Calculated properties

1. bare Mo(110), surface Mo atom (bonded to 10 Mo, and to S of the adsorbate; level with the adsorbate-free surface's top heavy atom) beside intact adsorbed SO2, coverage 0.89 per nm²: PBEsol ΔSCF on r2SCAN+rVV10 geometries (remark: at best metastable, as a reacted form is lower) BE(Mo 3d5/2) relative to the Fermi edge with single-line experimental calibration 227.48 eV, XPS chemical shift of Mo 3d5/2 from the substrate component -0.42 eV